{"formula": "substrate-free Hf0.5Zr0.5O2 film with a thickness of 6 cation layers, cut parallel to the (001) plane of the polar Pca21 crystal", "case": "polar axis c, Hf and Zr in alternate planes, with 2 × (OH⁻ added on the positive face and H⁺ added on the negative face) per 26 Å² cell, faces named by its polarization as cut", "xc": "r²SCAN on r²SCAN+rVV10 geometries", "remark": "not checked against measurements; the film left that phase as it relaxed, and what it became depends on the search; rough, as the bare film leaves this phase", "ΔE per surface charge pair added by H2O uptake, vs. the bare slab (negative if favorable) [eV]": -2.202}
{"formula": "aluminum (111) surface, bare before adsorption, with 29.0 × 10¹⁴ O atoms/cm² adsorbed", "case": "reaction 1/2 O2(g) → O(surface), in-plane supercell area: 0.83 nm2", "xc": "RPBE//r²SCAN+rVV10", "remark": "r2SCAN+rVV10 missed its lab check; a rebuilt layer, which a real surface needn't reach", "mean energy change of the reaction on going from zero to this coverage [eV]": -4.29, "ΔEr averaged over the coverage interval starting at 21.8 nm⁻² and ending at this coverage [eV]": -4.31}
{"formula": "hydroxylated m-ZrO2(-111) with 4.5 bridging OH/nm²", "case": "full inhibitor layer of butanal (bound by butanal + H* → C4H9O*), 1.33 nm² surface unit cell, packing density 3.0 molecules/nm²", "xc": "r²SCAN+rVV10", "remark": "this method missed its lab check on layers' densities and losses", "layer-averaged reaction energy per molecule [eV]": -1.47, "reaction energy for reinstating the most weakly bound molecule in the layer [eV]": -1.36}
{"formula": "wurtzite AlN (0001) film sandwiched between short-circuited SrO-terminated SrVO3(001) electrodes", "case": "8 cation planes thick, cubic perovskite SrVO3 strained to fit the film, single domain", "xc": "r²SCAN+rVV10", "remark": "not checked against measurements; an electrode reconstructed; an interface reacted", "out-of-plane strain at the film center relative to bulk with the same in-plane lattice parameters [%]": -1.4}
{"formula": "rutile TiO2 codoped with 1 Al_Ti and 1 Ta_Ti per 8 f.u.", "case": "pseudomorphic (110) film on SnO2, lowest-energy arrangement identified, space group P1, parent rutile axes, a ≤ b", "xc": "PBEsol", "remark": "the same calculation in PBEsol on the r2SCAN+rVV10 structure missed its lab check; functionals give different space groups; for one orientation of the dopants", "high-frequency dielectric constant along a": 6.19, "bb component of the electronic dielectric tensor": 6.22, "ε∞ along c": 6.43}
{"formula": "the Σ29 (520)[001] symmetric tilt grain boundary in bcc Ta", "xc": "PBEsol", "remark": "the same calculation in r2SCAN missed its lab check", "grain-boundary energy, γGB [J/m2]": 1.648}
{"formula": "antipolar orthorhombic (Pbca) Hf0.5Zr0.5O2 with Y on 6.25% of the cation sites and compensating vacancies on 1.56% of the O sites", "case": "clamped to the polar phase's (111) plane at -3% biaxial strain, in its own lowest orientation, one quasi-random Hf15Zr15Y2O63 cell", "xc": "HSE06 on r²SCAN+rVV10 geometries", "remark": "not checked against measurements", "ΔE relative to the polar Pca2_1 film [meV per formula unit]": -5.5}
{"formula": "amorphous indium gallium zinc oxide with an atomic ratio of In:Ga:Zn = 3:1:2", "case": "O atom (bonded to 1 In, 1 Ga and 2 Zn; 3.76 Å from the defect) at interstitial H (charge -1; as a hydroxyl; nearest metals Zn at 2.3 Å, Zn at 2.5 Å, In at 2.8 Å, In at 2.8 Å and Zn at 2.9 Å)", "xc": "r2SCAN", "remark": "such values missed their lab check; a learned potential made the glass; it may ionize in a larger cell; metals trap two of the electrons, and in HSE06 such forms are almost never as stable as charge +1", "¹⁷O quadrupole coupling C_Q (eQV_zz/h) [MHz]": -3.14, "asymmetry ηQ of the quadrupole coupling tensor": 0.70}
{"formula": "amorphous In-Ga-Zn oxide (In:Ga:Zn = 1:3:6)", "case": "O atom (bonded to 1 Ga and 2 Zn; 1.73 Å from the defect) at interstitial H (charge +1; as a hydroxyl; nearest metals Zn at 2.4 Å, Zn at 2.5 Å, Zn at 2.7 Å, Ga at 2.9 Å and In at 2.9 Å)", "xc": "LAK on r²SCAN geometries", "remark": "such values missed their lab check; a learned potential made the glass", "¹⁷O quadrupole coupling C_Q (eQV_zz/h) [MHz]": -3.89}
{"formula": "adsorbed SiH3Br on the silicon-terminated (210) surface of TiSi (indexed with b < c < a)", "xc": "detailed balance with unit sticking on optB88-vdW//rev-vdW-DF2", "remark": "the same calculation in rev-vdW-DF2 missed its lab check on binding energies", "log10(kd/s⁻¹) for desorption at 200 °C": 1.3, "log10(kd/s⁻¹) for desorption at 300 °C": 4.0, "log10(kd/s⁻¹) for desorption at 400 °C": 5.8}
{"formula": "transition state for diffusion of H into the Si-terminated tetragonal MoSi2(112) surface", "case": "H coverage 9.7 nm⁻² (8 per cell), least strongly bound atom between its lowest-energy surface and subsurface (depth ≤ 2.15 Å) sites, others stay on the surface", "xc": "rev-vdW-DF2", "H height above the topmost atoms of the clean surface [angstrom]": -1.74, "H–Si nearest-neighbour distance [angstrom]": 1.64, "H–Mo nearest-neighbour distance [angstrom]": 1.74, "distance from H to its nearest H neighbor in the adlayer [angstrom]": 3.87, "net Bader charge of H [e]": -0.64}
{"formula": "amorphous indium gallium zinc oxide with an atomic ratio of In:Ga:Zn = 2:1:3", "case": "O vacancy (charge +1; the missing O was bonded to 1 In and 2 Zn; nearest metals Zn at 1.5 Å, In at 2.0 Å, Zn at 2.6 Å, Zn at 3.3 Å and Zn at 3.4 Å)", "xc": "LAK on r²SCAN geometries", "remark": "not checked against measurements; a learned potential made the glass; it may ionize in a larger cell; this form is never the stable one in HSE06", "overall ESR hyperfine broadening from In, Ga and H nuclei (standard deviation σ) [mT]": 211.9, "standard deviation of the complete electron paramagnetic resonance line shape from hyperfine coupling to all indium, gallium and hydrogen nuclei but the single largest contributor [mT]": 15.0, "fractional spin participation ratio in a supercell of approximately 160 atoms": 0.054}